* KSrCl3 in P4/mbm: r²SCAN volume per atom 33.1 Å3/atom
* Sc5InN6 in C2/m, (100) facet, 9.5 Å thin film: GGA-PBE (remark: doubtful: it includes the strain energy of another functional's geometry) surface energy γ 2.71 J m⁻²
* Cu3AgI4 in P-43m, substitutional zinc on the silver site, 1 out of 4: GGA-PBEsol total spin moment ms of the cell 0.926 Bohr magnetons, maximum spin magnetic moment on a single atom 0.266 Bohr magnetons
* 1T-niobium disulphide, sheet, layer count 3: PBE+D3(BJ) WF 5.39 eV
* TiVSi4 in F222: WC (remark: doubtful: it includes the strain energy of another functional's geometry) E_form -0.59 eV atom⁻¹
* strontium (Sr) in Fm-3m, (001) facet, 9.0 Å thin film: revPBE (remark: doubtful: it includes the strain energy of another functional's geometry) surface energy γ 0.30 J m⁻²
* IrCu in P-6m2, (11-20) surface, 5.3 Å film: GGA-PBEsol density of states within about 0.2 eV of the Fermi energy 1.000 states/eV per atom
* titanium mononitride (TiN), neutral titanium-site vacancy, nitrogen-rich, 32 atoms/cell: PET-OMat-S (machine-learned potential) defect formation enthalpy ΔHf -0.21 eV
* zinc silicon nitride (ZnSiN2) in R3m, (11-20) facet, 7.6 Å thin film: PBE+D3(BJ) electron affinity 4.23 eV
* Li4C2PN3 in Amm2, (110) facet, 4.0 Å thin film: GGA-PBEsol electron affinity 1.58 eV
* lanthanum hexaboride (LaB6) in Pm-3m, substitutional calcium on the lanthanum site, 1 out of 4: r²SCAN density of states within about 0.4 eV of the Fermi energy 0.115 states/eV per atom
* sodium lutetium sulfide (NaLuS2) in R-3m, (11-20) facet, 5.7 Å thin film: LDA theoretical min. direct gap 1.641 eV